[DFT-PBEsol] amorphous SiO2 with 4.1 OH per nm², band of the C-C stretch of CH3 bonded to C (mixed with the N-C stretch of CH3 bonded to N; N-C stretch of CH2 bonded to C and N; the higher in wavenumber of 2 such; one mode per cell) at the reacting site after the step O-H* + (O)2Hf(NEtMe)2* → (O)3Hf(NEtMe)* + HNEtMe (earlier: Hf(NEtMe)4 binds at O-H and loses NEtMe as HNEtMe, then the grafted group loses NEtMe as HNEtMe to another O-H), 1.5 nm² cell (remark: such values missed their lab check in r2SCAN+rVV10; one small patch, and a learned potential made the glass; the product may have lower forms): harmonic frequency = 998 cm⁻¹
[PBEsol on HSE06 geometries] bixbyite indium oxide, magnesium–zirconium complex (Mg_In–Zr_In), charge +1, spin 1/2, on the In site with 6 O at a mean 2.18 Å and the In site with 6 O at a mean 2.19 Å, about C1 symmetry, nucleus: Zr with 6 O at 2.05 to 2.20 Å, part of the defect, 4.98 Å from the atom with the most spin (remark: the isotropic part lacks core polarization): Zr-91 spin-dipolar hyperfine constant A_dip (A∥ = A_iso + 2A_dip) = -0.09 MHz
[LAK on r2SCAN geometries] cubic BN (F-43m) with Se on 6.25% of the N sites (5.3×10²¹ cm⁻³), periodic array of neutral dopants, at the undoped r2SCAN lattice, no spin-orbit coupling (remark: not checked against measurements): impurity scattering potential for electrons (rms matrix element times cell volume) at q = 1.74 Å⁻¹ and 0.00 eV from the conduction band edge = 51 eV Å³
[RPBE on r2SCAN geometries] VN (P-6m2), Rh migration by the vacancy mechanism, on N's site, paired with a vacancy of N (remark: not checked against measurements; an upper bound; activation energies built on it missed their lab check): in-plane migration barrier, (001) plane = 3.44 eV, upper bound on the barrier to 3D long-range migration, E_m = 3.54 eV
[DLPNO-CCSD(T)/CBS//B3LYP-D4 plus ωB97M-V/SMD solvation] the aqueous cleavage of the Ge-O bond of Ge(OH)3-OSiH3 (a cluster model of SiGe's oxide) by HF2⁻, no further explicit waters, etchant at 1 mol/L, associative path (remark: this method missed its lab check; the change with temperature is unreliable; with so few waters the barrier may be far off): log10 of the per-bond transition state theory rate in s⁻¹ at 80 °C in 1 M etchant = 7.4
[DFT-r2SCAN] Ta4N3 (I4/mmm, no. 139), tungsten at the tantalum position (W_Ta), vacancy-ordered rock-salt structure, lowest-energy inequivalent site (remark: not checked against measurements; the ideal crystal is unstable in this method): heat of solution of tungsten (references: bulk W and bulk Ta) = 1.50 eV
[DFT-r2SCAN] W diffusion in bulk hcp Ru (remark: this method missed its lab check): E(substitutional W) − E(most stable W state there) = 0.00 eV, energy of the W_Ru–v_Ru pair above the most favourable W configuration there = 2.81 eV
[r2SCAN ΔSCF on r2SCAN+rVV10 geometries] hydroxyl-covered monoclinic HfO2(-111) with OH densities of 2.3 nm⁻² (terminal) and 2.3 nm⁻² (bridging), C atom (bonded to 3 H and Hf, and to Hf of the surface) of intact adsorbed HfCp2Me2, adsorbate coverage of 0.76 per nm² (remark: not checked against measurements): core-level C 1s binding-energy shift (relative to C bonded to 3 H and Hf in gaseous HfCp2Me2) = 0.17 eV, initial-state part of the C 1s shift (relative to C bonded to 3 H and Hf in gaseous HfCp2Me2) = 1.42 eV, final-state (screening) part of the C 1s shift (relative to C bonded to 3 H and Hf in gaseous HfCp2Me2) = -1.25 eV